Task: estimate the GGA-PBEsol result for Mn₂NCl (P3m1).
Answer: volume 12.5 Å³ per atom